{"compound": "SiC", "space_group": "F-43m", "system": "Na migration by the interstitial mechanism, 3C, charge +1", "method": "HSE06 hybrid DFT", "barrier to long-range migration in three dimensions [eV]": 1.97}
{"compound": "Ni4Pt(110)", "space_group": "I4/m, tetragonal", "system": "outermost layer Ni, subsurface Ni and Pt", "method": "r2SCAN meta-GGA", "vacuum work function [eV]": 4.3}
{"compound": "Si2ON2 (disilicon dinitride oxide)", "space_group": "Cmc2_1, orthorhombic", "system": "W(Si) center", "method": "r²SCAN with HSE06 band edges", "number of unpaired spins in charge state +2": 0.00, "number of unpaired spins in charge state +1": 1, "number of unpaired spins in charge state 0": 2, "number of unpaired spins in charge state -1": 1, "number of unpaired spins in charge state -2": 0.00, "number of unpaired spins in charge state -3": 1}
{"compound": "ZrMn6Sn6(0001)", "space_group": "P6/mmm, hexagonal", "system": "outermost layer a half-occupied layer of Sn, subsurface Sn", "method": "r2SCAN meta-GGA", "specific surface energy [J/m^2]": 0.9}
{"compound": "BaCrO4", "space_group": "Pnma", "system": "(100) surface, ending in BaO over O, from the bulk band edges", "method": "r2SCAN meta-GGA", "ionization potential [eV]": 6.1}
{"compound": "Ge2SiAs3", "space_group": "C2/m, monoclinic", "system": "S(As) center, 4i site at (0.34, 0, 0.33), under the growth conditions most favorable for the defect", "method": "r²SCAN+rVV10 with HSE06 band edges", "E_form (E_F at midgap) [eV]": 1.22}
{"compound": "YScO3 (yttrium scandate)", "space_group": "P6_3cm, hexagonal", "system": "Mg(Y) center, on the 4b lattice site, (x, y, z) = (1/3, 2/3, 0.04)", "method": "r²SCAN with HSE06 band edges", "remark": "further charges may be stable", "transition level ε(0/−) measured from the VBM [eV]": 1.02, "transition level ε(0/−) measured down from the CBM [eV]": 3.85}
{"compound": "Zr3AlN", "space_group": "Cmcm, orthorhombic", "system": "V(N)^× center, N-rich", "method": "r2SCAN meta-GGA", "formation energy E_f [eV]": 4.9}
{"compound": "Au2TiAl", "space_group": "Fm-3m", "system": "neutral Au vacancy, Au-rich", "method": "r2SCAN meta-GGA", "formation energy of the unrelaxed defect [eV]": 1.09, "change in total magnetic moment [Bohr magnetons]": 0.0}
{"compound": "HfAuGa(0001)", "space_group": "P-6m2, hexagonal", "system": "outermost layer Au, subsurface Ga", "method": "r2SCAN meta-GGA", "vacuum work function [eV]": 4.9}
{"compound": "Yb(H2PO2)3(100)", "space_group": "C2/m, monoclinic", "system": "outermost layer H, subsurface 2 H, H and P, from the bulk band edges", "method": "r²SCAN+rVV10", "CBM depth below vacuum [eV]": 5.1}
{"compound": "Cs3Al2Sb3", "space_group": "P2_1/m, monoclinic", "system": "Te(Sb) center, 2e (0.68, 0.25, 0.27), under optimal growth conditions for forming this defect", "method": "r²SCAN+rVV10 with HSE06 band edges", "remark": "further charges may be stable", "E_form at the VBM (q = +1) [eV]": -0.40, "E_form at the VBM (q = 0) [eV]": 0.81}
{"compound": "HfO2 (hafnium oxide)", "space_group": "Pca2_1, orthorhombic", "system": "Ta(Hf) center", "method": "HSE06 hybrid DFT", "remark": "some electrons of Ta_Hf(-3) may be the host's own", "transition level ε(−/3−) measured from the VBM [eV]": 5.33, "transition level ε(−/3−) measured down from the CBM [eV]": 0.75}
{"compound": "SnGeO3", "space_group": "R-3, rhombohedral", "method": "HSE06 hybrid DFT", "calculated monolayer band gap [eV]": 4.74}
{"compound": "Cs2SO4", "space_group": "Pnma", "system": "F on O's site, site 4c at 0.44 0.25 0.59", "method": "DD-RSH-CAM", "transition level ε(+/−) measured from the VBM [eV]": 5.84, "transition level ε(+/−) measured down from the CBM [eV]": 4.08}
{"compound": "Ti5CN4(010)", "space_group": "Immm, orthorhombic", "system": "outermost layer Ti5CN4, subsurface Ti5CN4", "method": "r2SCAN meta-GGA", "vertical relaxation of surface titanium (negative towards the centre of the slab) [angstrom]": -0.11, "vertical relaxation of surface carbon (negative towards the centre of the slab) [angstrom]": 0.07, "vertical relaxation of surface nitrogen (negative towards the centre of the slab) [angstrom]": 0.03}
{"compound": "SbAsSe3", "space_group": "Pnma, orthorhombic", "system": "As(i) center, at the chemical potential limit most favorable to the defect", "method": "r²SCAN+rVV10 with HSE06 band edges", "remark": "further charges may be stable", "E_form (E_F at midgap) [eV]": 1.03}
{"compound": "Zn5SeS4", "space_group": "I-4m2", "system": "Pr on Zn's site, site 4e at 0 0 0.4", "method": "r²SCAN with HSE06 band edges", "remark": "4f levels left out", "transition level ε(+/0) measured from the VBM [eV]": 3.01, "transition level ε(+/0) measured down from the CBM [eV]": 0.03}
{"compound": "Bi2Si2O7", "space_group": "C2/m, monoclinic", "system": "Pb(Bi) center", "method": "HSE06 hybrid DFT", "transition level ε(+/−) measured from the VBM [eV]": 0.87, "transition level ε(+/−) measured down from the CBM [eV]": 2.61}
{"compound": "ZnWN2", "space_group": "P6_3/mmc, hexagonal", "system": "W(i) center", "method": "r²SCAN with HSE06 band edges", "remark": "further charges may be stable", "number of unpaired spins in charge state +2": 0.00, "number of unpaired spins in charge state +1": 1, "number of unpaired spins in charge state 0": 0.00}
{"compound": "BaCa2MgSi2O8", "space_group": "P-3", "system": "Si vacancy, in the growth that favours it most", "method": "r²SCAN with HSE06 band edges", "E_form at the VBM (q = +3) [eV]": 0.81, "E_form at the VBM (q = +2) [eV]": 1.44, "E_form at the VBM (q = +1) [eV]": 3.17, "E_form at the VBM (q = 0) [eV]": 5.06, "E_form at the VBM (q = -1) [eV]": 7.88, "E_form at the VBM (q = -2) [eV]": 11.09}
{"compound": "BiBO3 (bismuth orthoborate)", "space_group": "P2_1/c, monoclinic", "system": "F(O) center, Wyckoff 4e, x = 0.17, y = 0.62, z = 0.47", "method": "HSE06 hybrid DFT", "remark": "further charges may be stable", "transition level ε(+/−) measured from the VBM [eV]": 3.24, "transition level ε(+/−) measured down from the CBM [eV]": 1.19}
{"compound": "Co2Al5", "space_group": "P6_3/mmc, hexagonal", "system": "isolated Sn solute atom", "method": "r2SCAN meta-GGA", "remark": "it replaces Al; with a chemical potential of -0.24 eV for the replaced atom", "enthalpy of dissolution of the solute from its elemental form [eV]": 0.97}
{"compound": "MgNb2O4(010)", "space_group": "Pbcm, orthorhombic", "system": "outermost layer a half-occupied layer of Mg, subsurface 2 O, 2 Nb, 2 O, Mg and 2 O", "method": "r2SCAN meta-GGA", "depth of empty surface states below the conduction band minimum [eV]": 1.49, "isotropic surface stress f (tensile positive) [N/m]": -2.1}
{"compound": "hexagonal lanthanum oxide", "system": "nearest-neighbor Al(La)–O(i) pair", "method": "PBE0", "binding energy of the complex for (Al(La)–O(i))^• formed from Al(La)^• + O(i)^× (positive = bound) [eV]": 0.32, "binding energy of the complex for (Al(La)–O(i))^× formed from Al(La)^× + O(i)^× (positive = bound) [eV]": -0.05, "binding energy of the complex for (Al(La)–O(i))′′ formed from Al(La)^× + O(i)′′ (positive = bound) [eV]": 0.55}
{"compound": "X2-Lu2SiO5", "space_group": "C2/c", "system": "Zr on Lu's site, site 8f at 0.14 0.12 0.84, in the growth that favours it most", "method": "r²SCAN with HSE06 band edges", "E_form at the VBM (q = +1) [eV]": -3.88, "E_form at the VBM (q = 0) [eV]": 1.41, "E_form at the VBM (q = -1) [eV]": 7.52}
{"compound": "HfZrO4 (HZO)", "space_group": "P2_1, monoclinic", "system": "Y(Hf) center", "method": "r²SCAN with HSE06 band edges", "transition level ε(0/−) measured from the VBM [eV]": 0.82, "transition level ε(0/−) measured down from the CBM [eV]": 4.88}
{"compound": "BaSrCuO3(001)", "space_group": "C2/m, monoclinic", "system": "outermost layer Ba, subsurface O", "method": "r2SCAN meta-GGA", "remark": "The ionisation energy lies outside the usual range, so it may be wrong", "sphere-integrated magnetisation of the outermost copper atoms [Bohr magnetons]": 0.49}
{"compound": "K3PaSn2S6", "space_group": "C2/m, monoclinic", "system": "Sn(K) center, 4g position, fractional coordinates 0, 0.32, 0, growth environment where the defect forms most readily", "method": "r²SCAN+rVV10 with HSE06 band edges", "remark": "further charges may be stable", "E_form at the VBM (q = +1) [eV]": -0.52, "E_form at the VBM (q = 0) [eV]": 0.98}
{"compound": "bulk 2H-tungsten disulfide", "system": "diffusion of interstitial Ti, singly positive, unpaired electrons: 3", "method": "CCSD(T) embedded in RPA+", "remark": "The program warned of gap_may_close; The region's orbitals weren't clearly set apart from the rest in both structures, so the two regions may not be alike; The program warned of embedding_open_shell_cut and gap_may_close; this method missed its lab check", "migration barrier in the (0 0 1) plane [eV]": 0.95}
{"compound": "Zn4B6O13", "space_group": "I-43m, cubic", "system": "Li(Zn) center", "method": "r²SCAN with HSE06 band edges", "remark": "further charges may be stable", "number of unpaired spins in charge state 0": 1, "number of unpaired spins in charge state -1": 0.00}
{"compound": "Sc4Sb3Se(201)", "space_group": "Cmmm, orthorhombic", "system": "outermost layer Sc4Sb3Se, subsurface Sc4Sb3Se", "method": "r2SCAN meta-GGA", "isotropic surface stress f (tensile positive) [N/m]": 1.5}